Relaxed structures from a DFT study of these cases:
- tricarbonyl(trimethylenemethane)ruthenium adsorbed on a full inhibitor layer of octylphosphonic acid (bound by OctPO3H2 → PC8H18O3* + ½ H2; 5.4 per nm²) on bare Cu(111)
- the reaction Ru(tmm)(CO)3 → Ru(CO)3* + tmm* (Ru(tmm)(CO)3 = tricarbonyl(trimethylenemethane)ruthenium) at a full inhibitor layer of octylphosphonic acid (bound by OctPO3H2 → PC8H18O3* + ½ H2; 5.4 per nm²) on bare Cu(111)
- the reaction [C8H18O3P]* + Ru(tmm)(CO)3 → [C8H18O3P]Ru(tmm)(CO)2* + CO (Ru(tmm)(CO)3 = tricarbonyl(trimethylenemethane)ruthenium) at a full inhibitor layer of octylphosphonic acid (bound by OctPO3H2 → PC8H18O3* + ½ H2; 5.4 per nm²) on bare Cu(111)
- the reaction Ru(tmm)(CO)3 → Ru(tmm)(CO)2* + CO* (Ru(tmm)(CO)3 = tricarbonyl(trimethylenemethane)ruthenium) at a full inhibitor layer of octylphosphonic acid (bound by OctPO3H2 → PC8H18O3* + ½ H2; 5.4 per nm²) on bare Cu(111)
- tricarbonyl(trimethylenemethane)ruthenium adsorbed on a full inhibitor layer of octylphosphonic acid (bound by OctPO3H2 → PC8H18O3* + ½ H2; 5.4 per nm²), less one molecule per cell, on bare Cu(111)
- the reaction [C8H18O3P]* + Ru(tmm)(CO)3 → [C8H18O3P]Ru(tmm)(CO)2* + CO (Ru(tmm)(CO)3 = tricarbonyl(trimethylenemethane)ruthenium) at a full inhibitor layer of octylphosphonic acid (bound by OctPO3H2 → PC8H18O3* + ½ H2; 5.4 per nm²), less one molecule per cell, on bare Cu(111)
- the reaction Ru(tmm)(CO)3 → Ru(CO)3* + tmm* (Ru(tmm)(CO)3 = tricarbonyl(trimethylenemethane)ruthenium) at a full inhibitor layer of octylphosphonic acid (bound by OctPO3H2 → PC8H18O3* + ½ H2; 5.4 per nm²), less one molecule per cell, on bare Cu(111)
- the reaction Ru(tmm)(CO)3 → Ru(tmm)(CO)2* + CO* (Ru(tmm)(CO)3 = tricarbonyl(trimethylenemethane)ruthenium) at a full inhibitor layer of octylphosphonic acid (bound by OctPO3H2 → PC8H18O3* + ½ H2; 5.4 per nm²), less one molecule per cell, on bare Cu(111)

They can include metastable forms and reference structures, such as a clean host or a free molecule. Learned potentials proposed many of the starting structures, and made any amorphous part.

A slab (C71Cu108H150O27P8Ru), relaxed in r2SCAN+rVV10 with the first 54 atoms held:
365
Lattice="13.0813 0 0 -6.5407 11.3288 0 0 0 37.5" pbc="T T F"
Cu 2.907 0 6
Cu 7.267 0 6
Cu 11.628 0 6
Cu 0.727 1.259 6
Cu 5.087 1.259 6
Cu 9.448 1.259 6
Cu -1.454 2.518 6
Cu 2.907 2.518 6
Cu 7.267 2.518 6
Cu 0.727 3.776 6
Cu 5.087 3.776 6
Cu 9.448 3.776 6
Cu -1.454 5.035 6
Cu 2.907 5.035 6
Cu 7.267 5.035 6
Cu -3.634 6.294 6
Cu 0.727 6.294 6
Cu 5.087 6.294 6
Cu -1.454 7.553 6
Cu 2.907 7.553 6
Cu 7.267 7.553 6
Cu -3.634 8.811 6
Cu 0.727 8.811 6
Cu 5.087 8.811 6
Cu -5.814 10.07 6
Cu -1.453 10.07 6
Cu 2.907 10.07 6
Cu 1.454 0 8.056
Cu 5.814 0 8.056
Cu 10.174 0 8.056
Cu -0.727 1.259 8.056
Cu 3.634 1.259 8.056
Cu 7.994 1.259 8.056
Cu 1.454 2.518 8.056
Cu 5.814 2.518 8.056
Cu 10.174 2.518 8.056
Cu -0.727 3.776 8.056
Cu 3.634 3.776 8.056
Cu 7.994 3.776 8.056
Cu -2.907 5.035 8.056
Cu 1.454 5.035 8.056
Cu 5.814 5.035 8.056
Cu -0.727 6.294 8.056
Cu 3.634 6.294 8.056
Cu 7.994 6.294 8.056
Cu -2.907 7.553 8.056
Cu 1.454 7.553 8.056
Cu 5.814 7.553 8.056
Cu -5.087 8.811 8.056
Cu -0.727 8.811 8.056
Cu 3.634 8.811 8.056
Cu -2.907 10.07 8.056
Cu 1.454 10.07 8.056
Cu 5.814 10.07 8.056
Cu 2.177 1.252 10.098
Cu 6.524 1.256 10.149
Cu -0.034 2.514 10.099
Cu 4.346 2.507 10.069
Cu 2.171 3.756 10.15
Cu 6.561 3.754 10.097
Cu 10.905 3.76 10.145
Cu 0 5.003 10.135
Cu 4.349 5.034 10.086
Cu 8.718 5.01 10.06
Cu -2.177 6.258 10.093
Cu 2.182 6.258 10.083
Cu 6.555 6.283 10.123
Cu -0.014 7.538 10.072
Cu 4.367 7.526 10.088
Cu 8.71 7.542 10.093
Cu -2.195 8.794 10.055
Cu 2.162 8.796 10.094
Cu 6.531 8.784 10.139
Cu -0.007 10.046 10.098
Cu -4.395 10.066 10.138
Cu 4.349 10.062 10.095
Cu -2.217 11.326 10.108
Cu 2.153 11.316 10.126
Cu 6.516 11.309 10.089
Cu 10.873 1.234 10.171
Cu 8.711 2.476 10.166
Cu 0.709 1.263 12.029
Cu 5.101 3.775 12.012
Cu 9.458 6.267 12.049
Cu -1.507 10.061 12.049
Cu 5.042 1.245 12.127
Cu 2.92 2.514 12.146
Cu 9.468 3.754 12.101
Cu 7.286 5.026 12.105
Cu 0.755 6.279 12.056
Cu 5.132 6.283 12.129
Cu 2.915 7.522 12.055
Cu -1.492 7.552 12.064
Cu -3.626 8.824 12.082
Cu 0.686 8.795 12.14
Cu 5.027 8.756 12.109
Cu 2.886 10.032 12.101
Cu 0.629 11.278 12.141
Cu 11.579 2.489 12.195
Cu 0.721 3.743 12.196
Cu 2.926 5.022 12.175
Cu -1.419 5.071 12.22
Cu 7.318 7.562 12.205
Cu 7.207 10.052 12.177
Cu -3.733 11.307 12.207
Cu 5.081 11.314 12.163
Cu 9.375 1.186 12.252
Cu 7.224 2.511 12.26
O 8.78 4.798 13.732
O 0.837 7.525 13.773
O 4.224 1.944 13.853
O -2.868 8.729 13.94
O 6.034 10.487 13.903
O 0.778 3.331 14.132
O 5.402 6.109 14.063
O 4.002 9.038 14.14
O 0.22 11.057 14.116
O 9.163 0.524 14.168
O 11.51 2.371 14.199
O 3.084 5.063 14.178
O 7.929 7.649 14.197
O 2.369 0.293 14.266
O 7.119 3.021 14.333
O -1.121 5.998 14.255
H -1.081 11.167 14.838
P 3.579 1.002 14.885
H 10.17 2.722 14.886
H 5.697 3.611 14.939
P 8.256 3.899 14.873
H 1.809 5.376 14.94
P 4.383 5.389 14.927
P 0.085 6.74 14.861
P -3.842 8.047 14.896
H 6.733 8.068 14.948
H 2.687 9.367 14.877
P 5.2 9.651 14.89
H 0.996 0.84 14.951
P -0.272 2.635 14.977
H -2.4 6.399 14.951
P 1.504 11.192 14.955
O 1.945 9.762 15.435
O -1.918 11.288 15.405
O 0.324 1.294 15.538
O 9.43 3.072 15.481
O 5.021 4.079 15.507
O 1.084 5.761 15.541
O -3.154 6.785 15.513
O 6.051 8.529 15.55
H -1.157 8.485 15.899
H 10.587 0.051 16.048
H 6.997 5.582 15.964
H -4.884 9.839 16.025
H 2.436 2.696 16.059
H 3.302 7.117 16.088
H 6.965 1.518 16.204
H -1.344 4.342 16.168
C -0.383 7.788 16.235
C 7.759 4.873 16.292
C -4.186 9.06 16.338
C 4.752 10.602 16.345
C 3.156 1.929 16.358
C 3.986 6.322 16.401
H 0.51 8.385 16.437
C 7.634 0.704 16.489
C -0.691 3.522 16.477
H 8.647 5.457 16.531
H 4.072 2.462 16.617
H -3.245 9.564 16.578
H 5.675 11.121 16.613
H 4.908 6.82 16.715
H 8.551 1.176 16.854
H 0.226 3.982 16.851
H 10.891 2.111 17.165
H 2.544 4.914 17.202
H -0.401 10.623 17.186
H 1.787 0.537 17.298
H 6.449 3.462 17.284
H -1.669 6.381 17.261
H 7.494 7.69 17.258
H 3.35 9.23 17.274
C 7.316 4.082 17.519
C 3.39 5.512 17.55
C -0.805 7.01 17.484
C -4.718 8.286 17.546
C 4.256 9.781 17.537
C 2.664 1.131 17.561
C -1.36 2.693 17.573
C 0.455 11.174 17.584
H 8.12 3.405 17.83
H 0.006 6.338 17.781
H 5.013 9.037 17.804
H 3.444 0.429 17.881
H 4.138 4.805 17.925
H -3.955 7.579 17.888
H 1.175 10.429 17.937
H -0.641 1.974 17.981
H 1.587 2.813 18.347
H 10.476 4.303 18.254
H 6.232 5.754 18.326
H 2.206 7.149 18.277
H -1.896 8.665 18.328
H 7.229 9.935 18.328
H 5.802 1.449 18.368
H 9.796 0.121 18.456
C 6.533 0.721 18.745
C 2.304 2.066 18.711
C -1.881 3.597 18.683
C 6.96 5.01 18.673
C 2.93 6.425 18.676
C -1.153 7.923 18.651
C -5.112 9.21 18.691
C 3.966 10.666 18.743
H -0.266 8.497 18.949
H 3.193 2.633 19.018
H 7.848 5.581 18.974
H 3.782 7.021 19.03
H -4.24 9.801 19.002
H 4.882 11.193 19.042
H 7.382 1.315 19.111
H -1.055 4.211 19.066
H 9.697 2.269 19.463
H 1.428 5.125 19.501
H -2.579 6.578 19.534
H 0.848 0.752 19.583
H 5.512 3.692 19.556
H 6.504 7.912 19.583
H 2.512 9.343 19.614
H -1.489 10.711 19.553
C 10.553 2.847 19.836
C 2.31 5.681 19.847
C -1.696 7.152 19.846
C 1.705 1.353 19.913
C 6.387 4.274 19.874
C 7.4 8.468 19.893
C 3.404 9.899 19.932
C -0.624 11.286 19.908
H 11.261 2.11 20.237
H 7.117 3.539 20.237
H 3.015 4.923 20.213
H -0.956 6.405 20.162
H 8.12 7.711 20.229
H 2.432 0.639 20.322
H 4.128 9.14 20.258
H 0.095 10.547 20.286
H 0.549 3.035 20.585
H 9.379 4.499 20.565
H 5.275 5.946 20.643
H 1.212 7.359 20.629
H 4.77 1.613 20.661
H -2.786 8.792 20.71
H 6.338 10.147 20.714
H 8.878 0.239 20.764
C 5.481 0.871 21.046
C 1.251 2.305 21.011
C 10.095 3.766 20.96
C 5.988 5.198 21.015
C 1.918 6.6 20.994
C -2.059 8.034 21.03
C 7.049 9.384 21.057
C 3.042 10.798 21.105
H -2.129 4.352 21.315
H 6.867 5.765 21.349
H 2.805 7.156 21.327
H 10.477 0.013 21.437
H 6.348 1.448 21.399
H 2.109 2.891 21.367
H -1.171 8.591 21.355
H -5.135 9.933 21.371
H -0.263 1.013 21.822
H 8.582 2.478 21.795
H 4.49 3.909 21.861
H 0.409 5.328 21.856
H -3.534 6.722 21.89
H 5.559 8.108 21.947
H -2.561 10.901 21.88
H 1.541 9.509 21.953
C 9.469 3.029 22.136
C 4.851 0.142 22.225
C 0.589 1.602 22.186
C 5.376 4.464 22.198
C 1.307 5.87 22.181
C -2.629 7.256 22.209
C 6.457 8.657 22.258
C 2.433 10.055 22.287
H 10.17 2.268 22.5
H 2.007 5.102 22.534
H -1.915 6.478 22.507
H 1.289 0.875 22.62
H 6.081 3.707 22.562
H 7.165 7.896 22.611
H 3.137 9.289 22.64
H -0.983 10.728 22.618
H -0.568 3.293 22.827
H 3.739 1.833 22.942
H 8.384 4.711 22.914
H 4.297 6.152 22.97
H 0.257 7.565 22.975
H 5.41 10.358 23.039
H 7.918 0.42 23.071
H -3.657 8.913 23.111
C 4.426 1.081 23.347
C 0.112 2.556 23.271
C 9.085 3.952 23.283
C 4.986 5.385 23.346
C 0.951 6.797 23.335
C -2.953 8.128 23.413
C 6.103 9.592 23.407
C 2.06 10.975 23.441
H 9.975 4.503 23.608
H 5.302 1.637 23.701
H 0.966 3.128 23.653
H 5.875 5.926 23.691
H 1.852 7.334 23.653
H -2.043 8.65 23.734
H 7.004 10.13 23.724
H 9.498 0.178 23.78
H 11.615 1.303 24.077
H 7.572 2.68 24.181
H 3.448 4.109 24.193
H -0.557 5.523 24.238
H -3.677 11.167 24.198
H 8.621 6.84 24.297
H 4.584 8.336 24.316
H 0.507 9.737 24.315
C -0.587 1.852 24.424
C 3.765 0.368 24.517
C 8.475 3.225 24.473
C 4.343 4.65 24.513
C 0.344 6.071 24.528
C -3.533 7.345 24.584
C 5.487 8.882 24.604
C 1.423 10.252 24.618
H 0.078 1.126 24.901
H 9.175 2.496 24.89
H 5.03 3.916 24.943
H 1.047 5.347 24.945
H -2.834 6.576 24.924
H 6.186 8.16 25.035
H 2.1 9.5 25.031
H -2.105 10.956 24.962
H -0.917 2.561 25.187
H 3.479 1.073 25.302
H 8.201 3.92 25.269
H 4.045 5.337 25.308
H 0.068 6.769 25.322
H -3.755 7.997 25.429
H 5.212 9.59 25.389
H 1.166 10.948 25.421
O 1.878 3.28 26.434
O -5.038 10.011 26.415
C 1.503 2.43 27.102
C -5.264 10.908 27.089
O 11.015 1.251 27.684
C 12.137 1.173 27.89
Ru 0.926 1.036 28.274
H 3.451 1.759 29.395
H -3.23 11.256 29.383
C 2.815 0.886 29.471
H 1.535 3.138 30.109
H -5.334 10.176 30.088
C 1.612 0.974 30.237
C 0.941 2.235 30.169
C -5.783 11.159 30.156
H -0.032 2.334 30.633
H 6.321 11.204 30.62

A slab (C71Cu108H150O27P8Ru), relaxed in r2SCAN+rVV10 with the first 54 atoms held:
365
Lattice="13.0813 0 0 -6.5407 11.3288 0 0 0 37.5" pbc="T T F"
Cu 2.907 0 6
Cu 7.267 0 6
Cu 11.628 0 6
Cu 0.727 1.259 6
Cu 5.087 1.259 6
Cu 9.448 1.259 6
Cu -1.454 2.518 6
Cu 2.907 2.518 6
Cu 7.267 2.518 6
Cu 0.727 3.776 6
Cu 5.087 3.776 6
Cu 9.448 3.776 6
Cu -1.454 5.035 6
Cu 2.907 5.035 6
Cu 7.267 5.035 6
Cu -3.634 6.294 6
Cu 0.727 6.294 6
Cu 5.087 6.294 6
Cu -1.454 7.553 6
Cu 2.907 7.553 6
Cu 7.267 7.553 6
Cu -3.634 8.811 6
Cu 0.727 8.811 6
Cu 5.087 8.811 6
Cu -5.814 10.07 6
Cu -1.453 10.07 6
Cu 2.907 10.07 6
Cu 1.454 0 8.056
Cu 5.814 0 8.056
Cu 10.174 0 8.056
Cu -0.727 1.259 8.056
Cu 3.634 1.259 8.056
Cu 7.994 1.259 8.056
Cu 1.454 2.518 8.056
Cu 5.814 2.518 8.056
Cu 10.174 2.518 8.056
Cu -0.727 3.776 8.056
Cu 3.634 3.776 8.056
Cu 7.994 3.776 8.056
Cu -2.907 5.035 8.056
Cu 1.454 5.035 8.056
Cu 5.814 5.035 8.056
Cu -0.727 6.294 8.056
Cu 3.634 6.294 8.056
Cu 7.994 6.294 8.056
Cu -2.907 7.553 8.056
Cu 1.454 7.553 8.056
Cu 5.814 7.553 8.056
Cu -5.087 8.811 8.056
Cu -0.727 8.811 8.056
Cu 3.634 8.811 8.056
Cu -2.907 10.07 8.056
Cu 1.454 10.07 8.056
Cu 5.814 10.07 8.056
Cu 2.176 1.25 10.097
Cu 6.524 1.254 10.149
Cu -0.035 2.512 10.1
Cu 4.345 2.505 10.068
Cu 2.17 3.754 10.147
Cu 6.56 3.751 10.097
Cu 10.903 3.758 10.145
Cu -0.001 5.001 10.132
Cu 4.349 5.032 10.086
Cu 8.718 5.008 10.06
Cu -2.179 6.257 10.092
Cu 2.181 6.256 10.081
Cu 6.554 6.282 10.121
Cu -0.015 7.536 10.072
Cu 4.366 7.525 10.088
Cu 8.709 7.541 10.094
Cu -2.196 8.792 10.056
Cu 2.161 8.795 10.092
Cu 6.529 8.783 10.14
Cu -0.007 10.045 10.098
Cu -4.397 10.064 10.138
Cu 4.349 10.06 10.095
Cu -2.218 11.324 10.107
Cu 2.152 11.316 10.125
Cu 6.515 11.308 10.089
Cu 10.872 1.233 10.17
Cu 8.71 2.475 10.166
Cu 0.707 1.261 12.03
Cu 5.1 3.774 12.013
Cu 9.456 6.266 12.05
Cu -1.507 10.059 12.049
Cu 5.042 1.243 12.124
Cu 2.919 2.512 12.143
Cu 9.467 3.753 12.102
Cu 7.285 5.025 12.104
Cu 0.754 6.276 12.053
Cu 5.131 6.282 12.126
Cu -1.493 7.55 12.066
Cu 2.913 7.521 12.053
Cu -3.627 8.822 12.083
Cu 0.684 8.793 12.138
Cu 5.023 8.756 12.113
Cu 2.884 10.031 12.096
Cu 0.63 11.277 12.144
Cu 11.578 2.487 12.196
Cu 0.72 3.742 12.194
Cu 2.925 5.02 12.172
Cu -1.42 5.068 12.216
Cu 7.316 7.561 12.205
Cu 7.204 10.051 12.178
Cu -3.733 11.305 12.205
Cu 5.079 11.312 12.162
Cu 9.375 1.184 12.254
Cu 7.224 2.51 12.26
O 8.779 4.8 13.733
O 4.234 1.942 13.848
O 0.844 7.533 13.77
O -2.869 8.729 13.939
O 6.044 10.49 13.908
O 0.778 3.337 14.13
O 5.397 6.118 14.06
O 4.01 9.043 14.141
O 0.229 11.059 14.12
O 9.169 0.534 14.174
O 11.51 2.372 14.2
O 3.08 5.068 14.172
O -1.12 6.011 14.244
O 7.929 7.646 14.196
O 2.374 0.295 14.262
O 7.116 3.024 14.335
H -1.071 11.164 14.835
P 3.588 0.998 14.88
H 10.164 2.724 14.89
H 5.693 3.619 14.937
P 8.252 3.903 14.876
H 1.804 5.378 14.934
P 4.378 5.396 14.923
H -2.401 6.4 14.948
P 0.086 6.748 14.855
P -3.843 8.046 14.897
H 2.695 9.374 14.88
P 5.207 9.654 14.894
H 0.997 0.846 14.953
P -0.271 2.64 14.977
H 6.733 8.065 14.95
P 1.512 11.197 14.96
O 1.956 9.769 15.442
O -1.914 11.28 15.397
O 0.329 1.303 15.542
O 9.427 3.079 15.487
O 5.016 4.087 15.503
O 1.08 5.764 15.536
O -3.153 6.783 15.512
O 6.055 8.529 15.554
H -1.158 8.49 15.896
H 6.993 5.589 15.96
H -4.883 9.836 16.029
H 10.594 0.052 16.054
H 2.447 2.693 16.053
H 3.291 7.123 16.078
H 6.968 1.52 16.212
H -1.345 4.349 16.161
C -0.382 7.796 16.23
C 7.752 4.878 16.292
C -4.183 9.057 16.34
C 4.761 10.604 16.35
C 3.169 1.927 16.35
C 3.976 6.331 16.394
H 0.511 8.393 16.43
C 7.64 0.708 16.496
C -0.694 3.53 16.475
H 8.64 5.461 16.536
H 4.085 2.461 16.609
H -3.241 9.563 16.576
H 5.685 11.126 16.613
H 4.896 6.83 16.708
H 8.555 1.183 16.86
H 0.222 3.991 16.851
H 10.893 2.11 17.157
H 2.531 4.926 17.197
H -0.394 10.628 17.198
H 1.805 0.529 17.291
H 6.436 3.467 17.279
H -1.665 6.389 17.261
H 7.498 7.692 17.269
H 3.365 9.233 17.288
C 7.3 4.09 17.519
C 3.379 5.522 17.543
C -0.799 7.016 17.48
C 4.272 9.783 17.545
C 2.678 1.129 17.554
C -1.368 2.703 17.569
C -4.709 8.283 17.551
C 0.465 11.177 17.593
H 8.102 3.416 17.84
H 0.013 6.343 17.772
H 5.031 9.039 17.807
H 3.461 0.433 17.878
H 4.125 4.814 17.918
H -3.946 7.573 17.886
H 1.186 10.43 17.942
H -0.647 1.993 17.99
H 10.449 4.308 18.223
H 1.593 2.81 18.325
H 6.206 5.765 18.311
H 2.2 7.164 18.271
H -1.886 8.669 18.334
H 7.249 9.934 18.348
H 5.818 1.452 18.386
H 9.817 0.121 18.473
C 2.31 2.067 18.697
C -1.909 3.61 18.666
C 6.931 5.022 18.667
C 2.923 6.438 18.669
C -1.14 7.928 18.65
C -5.088 9.207 18.702
C 6.549 0.722 18.758
C 3.992 10.668 18.754
H -0.251 8.502 18.943
H 3.195 2.639 19.006
H 7.815 5.593 18.976
H 3.777 7.031 19.021
H -4.212 9.797 19.003
H 4.91 11.197 19.044
H 7.4 1.313 19.123
H -1.092 4.232 19.056
H 9.668 2.277 19.436
H 5.468 3.713 19.541
H 1.414 5.148 19.499
H -2.559 6.582 19.542
H 0.855 0.749 19.563
H 6.535 7.914 19.612
H 2.547 9.344 19.64
H -1.467 10.704 19.564
C 10.516 2.862 19.816
C 2.303 5.695 19.841
C -1.672 7.153 19.848
C 1.705 1.359 19.897
C 6.346 4.288 19.864
C 7.436 8.465 19.91
C 3.443 9.899 19.948
C -0.608 11.285 19.922
H 11.224 2.131 20.228
H 7.069 3.546 20.228
H 3.005 4.93 20.199
H -0.93 6.405 20.155
H 8.159 7.705 20.236
H 2.432 0.654 20.32
H 4.172 9.14 20.264
H 0.114 10.552 20.305
H 0.537 3.044 20.536
H 9.325 4.51 20.527
H 5.239 5.963 20.638
H 1.223 7.376 20.64
H 4.775 1.611 20.66
H -2.755 8.79 20.727
H 8.928 0.238 20.796
H 6.391 10.146 20.751
C 10.042 3.782 20.931
C 1.233 2.319 20.979
C 5.949 5.211 21.007
C 1.928 6.612 20.996
C -2.024 8.031 21.039
C 5.485 0.872 21.055
C 7.105 9.381 21.081
C 3.096 10.797 21.128
H 2.083 2.908 21.346
H -2.188 4.374 21.292
H 6.83 5.773 21.343
H 2.82 7.161 21.322
H 6.346 1.452 21.414
H -1.133 8.589 21.355
H -5.072 9.928 21.381
H 10.535 0.011 21.45
H -0.292 1.03 21.771
H 8.521 2.5 21.761
H 4.444 3.926 21.852
H 0.419 5.345 21.865
H -3.489 6.717 21.909
H -2.554 10.889 21.877
H 5.621 8.116 21.996
H 1.608 9.502 21.989
C 0.551 1.624 22.147
C 9.411 3.045 22.104
C 4.845 0.146 22.231
C 5.335 4.474 22.189
C 1.324 5.88 22.184
C -2.581 7.25 22.22
C 6.532 8.654 22.291
C 2.501 10.052 22.315
H 10.107 2.278 22.464
H 6.037 3.709 22.544
H 2.023 5.105 22.524
H -1.864 6.471 22.509
H 1.244 0.903 22.601
H 7.24 7.884 22.625
H -0.986 10.747 22.644
H -0.617 3.323 22.746
H 3.211 9.29 22.663
H 3.695 1.828 22.906
H 8.337 4.73 22.891
H 4.265 6.158 22.983
H 0.29 7.573 23.003
H 7.976 0.408 23.108
H -3.603 8.902 23.137
H 5.517 10.361 23.105
C 0.051 2.588 23.212
C 4.387 1.093 23.333
C 9.033 3.964 23.256
C 4.958 5.389 23.346
C 0.986 6.8 23.349
C -2.895 8.118 23.43
C 6.211 9.586 23.452
C 2.132 10.971 23.471
H 0.897 3.16 23.611
H 9.927 4.506 23.584
H 5.248 1.667 23.693
H 5.851 5.926 23.685
H 1.893 7.332 23.659
H -1.983 8.642 23.743
H 9.567 0.185 23.799
H 7.124 10.114 23.752
H 11.532 1.342 23.985
H 7.514 2.692 24.144
H 3.432 4.105 24.208
H -3.709 11.165 24.18
C -0.675 1.889 24.349
H -0.513 5.522 24.26
H 8.693 6.822 24.323
C 8.417 3.233 24.441
H 4.701 8.338 24.387
H 0.605 9.717 24.371
C 3.718 0.388 24.505
C 4.33 4.647 24.518
C 0.392 6.068 24.544
C -3.461 7.33 24.603
C 5.616 8.873 24.658
C 1.519 10.245 24.66
H -0.022 1.162 24.84
H 9.113 2.501 24.858
H 5.025 3.913 24.936
H 1.098 5.34 24.95
H -2.756 6.562 24.934
H -2.147 10.995 24.973
H -1.02 2.6 25.103
H 6.317 8.142 25.069
H 2.211 9.503 25.066
H 8.142 3.927 25.239
H 3.406 1.102 25.271
H 4.043 5.331 25.32
H 0.125 6.761 25.345
H -3.677 7.978 25.453
H 5.363 9.578 25.455
H 1.266 10.94 25.463
O 1.61 3.175 26.538
O -4.823 9.936 26.642
O 10.756 0.725 27.028
C 1.165 2.317 27.15
C -5.296 10.804 27.217
C 11.815 0.799 27.455
Ru 0.479 0.899 28.236
C 2.054 1.003 29.826
H 2.659 0.108 29.902
H 2.589 1.944 29.851
C -0.067 2.136 30.023
H 0.42 3.102 30.052
C 6.564 11.055 30.091
H 7.124 10.132 30.173
C 0.705 0.966 30.303
H -1.125 2.129 30.253
H 5.509 10.994 30.323
